tetragonal Sn4S5 (I4/m) was studied in HSE06, where its calculated band gap equals 0.0 eV.

Within PBEsol, wolframite-type MgMoO4 (P2/c) (remark: doubtful) is found to have a hole mass (harmonic mean over directions) of 2.955 m_e.

The point defect V_Se^{0} (next to 2 Cd and 2 Zn) in orthorhombic Cd3ZnSe2Te2 (Amm2) (relative to the pure elements, supercell of 32 atoms) was studied in HSE06 (remark: doubtful: it includes the strain energy of another functional's geometry), where its formation energy equals 3.1 eV.

Within HISS, the trigonal RbMgCrBr6 (11-20) surface (P312) (6.6 Å slab) is found to have an electron affinity of 5.2 eV.

Within vdW-DF-C09, tetragonal LiBi (P4/mmm) is found to have a volume of 24 Å³/atom.

Within r2SCAN+D3(BJ), N substituting for C (site 3 of 4) in ZrTi5C6 (P4/mmm) (1 in 24) is found to have a density of states within about 0.4 eV of the Fermi level of 0.144 states/eV per atom.

The (110) surface of ceria (CeO2) (Fm-3m) (9.5 Å film) was studied in PBEsol, where its surface energy equals 1.2 J/m2. Experiment gives CeO2 (Fm-3m) a mean surface energy of 0.86 J/m² (surface enthalpy, hydrated surface, averaged over facets, calorimetry on nanoparticles).

tetragonal NbMo8 (I4/mmm) was studied in rev-vdW-DF2, where its density of states within about 0.4 eV of the Fermi level equals 0.626 states/eV per atom.

The point defect V_Al^{0} in tetragonal NbAuAl2 (P4/mmm) (32-atom supercell) was studied in r2SCAN, where its mean outward shift of the defect site's first shell of neighbours equals -0.035 Å and its largest shift of a host atom equals 0.084 Å.

monoclinic Pb3SSe2 (P21/m) was studied in r2SCAN, where its calculated widest gap near the Fermi level equals 0.683 eV and its calculated gap between filled and empty levels equals 0.683 eV.

Within LDA, the point defect V_Sn^{0} (3-fold site) in monoclinic PbCdSn2S4 (Pm) (relative to the pure elements, supercell of 32 atoms) (remark: doubtful: it includes the strain energy of another functional's geometry) is found to have a formation energy of 1.3 eV.

Within r2SCAN, the tetragonal FePt2 (101) surface (I41/amd) (7.6 Å slab) is found to have a work function of 5.0 eV.